Computed values

Within HISS, a Nb-on-Si substitution in β-silicon nitride [P63/m] (net spin 1 μB at charge 0 and 2 μB at charge -1) (remark: such values missed their lab check) is found to have a relaxation energy (charge 0, from the geometry of charge -1) of 0.87 eV, a Huang Rhys factor (charge 0, from the geometry of charge -1) of 19, an effective phonon energy (charge 0, along the 0/-1 configuration coordinate) of 39 meV, a relaxation energy (charge -1, from the geometry of charge 0) of 0.88 eV, a Huang Rhys factor (charge -1, from the geometry of charge 0) of 18 and an effective phonon energy (charge -1, along the 0/-1 configuration coordinate) of 40 meV.
the elementary step NbCl5* + SiCl3* → NbCl4* + SiCl4* on Si-terminated NbSi2(10-12) was studied in RPBE//rev-vdW-DF2 (remark: the surface itself rearranges; a much lower path may exist; further bonds break past the saddle), where its activation barrier from the separately adsorbed reactants equals 1.53 eV.
the gas-phase reaction Al(CH3CH(CH3)O)(CH3)2 + Si(NH2)(OSiH3)3 → Al(CH3)2(NH2) + Si(OSiH3)3(OCH(CH3)2) (second reactant: a molecular model of an amino group on oxide; surface modeled: silicon oxynitride) was studied in transition-state theory with Eckart tunneling on PW6B95-D3(BJ)//ωB97X-D3(BJ) (remark: not checked against measurements; overstated, as the saddle lies below the reactants), where its log10 of the rate constant in cm³ molecule⁻¹ s⁻¹ (100 °C, high-pressure limit) equals -10.2, its log10 of the rate constant in cm³ molecule⁻¹ s⁻¹ (200 °C, high-pressure limit) equals -10.3, its log10 of the rate constant in cm³ molecule⁻¹ s⁻¹ (300 °C, high-pressure limit) equals -10.9 and its log10 of the rate constant in cm³ molecule⁻¹ s⁻¹ (400 °C, high-pressure limit) equals -11.9.
Within r2SCAN, an interstitial nitrogen atom paired with a substitutional phosphorus atom on the copper site in cubic Cu (copper) [Fm-3m] (108-site supercell, 4.02 Å apart, sharing 1 host neighbour, N beside 6 Cu) is found to have a displacement of P off the lattice site of 0.04 Å.
An oxygen–indium divacancy in monoclinic InGaZnO4 (IGZO) [P2/m] (Ga and Zn ordered in rows, charge 0, spin 1/2, on the In site with 6 O at a mean 2.19 Å and the O site with 3 In and 1 Zn at a mean 2.12 Å, about Cs symmetry, nucleus: In with 6 O at 2.12 to 2.28 Å, 3.99 Å from the atom with the most spin, mean of 2 alike) was studied in PBEsol on HSE06 geometries (remark: the isotropic part lacks core polarization), where its isotropic ¹¹⁵In hyperfine coupling a equals -13.1 MHz and its axial ¹¹⁵In hyperfine coupling b (A∥ = a + 2b) equals 0.15 MHz.
Within PBEsol ΔSCF on HSE06 geometries, an Al atom (bonded to 3 O at 1.73 to 1.88 Å; 1.6 Å from the defect's centre; 1.1 Å into the amorphous Al2O3 from the interface) at an O vacancy (charge 0; 1.2 Å into the amorphous Al2O3 from the interface) in a stack of amorphous Al2O3 on an amorphous SiO2 substrate (remark: atoms' shifts narrowly missed their lab check; one small model of the interface; the frozen core made Al's shifts 12% off in test molecules) is found to have a core-level Al 2p binding-energy shift (relative to the same atom without the defect) of -1.07 eV, an initial-state part of the Al 2p shift (relative to the same atom without the defect) of -0.38 eV and a final-state (screening) part of the Al 2p shift (relative to the same atom without the defect) of -0.69 eV.
Within r2SCAN+rVV10, N/NiAl(110) with 13.0 N atoms nm⁻² adsorbed on the originally clean surface (0.92 nm² cell) (remark: a rebuilt layer, which a real surface needn't reach) is found to have a mean Bader charge before the modification (surface Al bonded to 3 N of the added atoms) of 1.51 e, a mean Bader charge after the modification (surface Al bonded to 3 N of the added atoms) of 2.40 e, a mean length of the intact back bonds to Ni before the modification (surface Al bonded to 3 N of the added atoms) of 2.521 Å and a mean length of the intact back bonds to Ni after the modification (surface Al bonded to 3 N of the added atoms) of 2.779 Å.
Within ωB97M-V/SMD//B3LYP-D4, the second transition state in the aqueous cleavage of the Al-O bond of Al(OH)2(H2O)-OSi(OH)3 (a cluster model of a silicate of Al) by HF2⁻ with NH4⁺ (3 further explicit waters, etchant at 1 mol/L, its parts already together, a path on which the metal first binds the new group; at this point: Al-F forms) is found to have a Al-O Wiberg bond order (bond to the leaving group) of 0.55, an intrinsic atomic orbital charge on the central Al of 1.55 e, an intrinsic atomic orbital charge on the leaving O of -1.05 e and a Al-F Wiberg bond order (forming bond) of 0.15.
Within transition-state theory on r2SCAN+rVV10, the reaction SiHCl3(g) + H* → SiHCl2* + HCl(g) (exchange with a surface group; the two bonds swap partners) at a surface Si atom at a step's edge on Si(001)-(2×1)-H surface with SB steps (unrebonded) (4.73 nm² cell) (remark: not checked against measurements) is found to have a log10 of the rate constant of crossing the barrier in s⁻¹ (from the adsorbed state, 800 °C) of 1.8.
the reaction SnF2(OH)2(g) + e⁻ → SnF(OH)2(g) + F⁻(g) was studied in r2SCAN-D4//ωB97X-D3(BJ) (remark: not checked against measurements), where its thermochemical threshold energy at 0 K equals 1.32 eV.
the polar dissociation of an isolated TaO2Br molecule to TaO2⁺ and Br⁻ by electron impact was studied in ωB97M-V//ωB97X-D3(BJ) (remark: not checked against measurements), where its thermochemical threshold energy at 0 K equals 9.30 eV.
Within r2SCAN ΔSCF on r2SCAN+rVV10 geometries, a C atom (in CH3; bonded to 3 H, and to O of the surface) of reacted CH2 (turned into CH3 (with H from the slab, on O)) on OH-terminated α-cristobalite SiO2(101) bearing 4.9 single Si–OH groups per square nanometer (coverage 0.61 per nm²) (remark: not checked against measurements; other products may be lower) is found to have a core-level C 1s binding-energy shift (relative to C bonded to 4 H in gaseous CH4) of 1.54 eV, an initial-state part of the C 1s shift (relative to C bonded to 4 H in gaseous CH4) of 2.56 eV and a final-state (screening) part of the C 1s shift (relative to C bonded to 4 H in gaseous CH4) of -1.02 eV.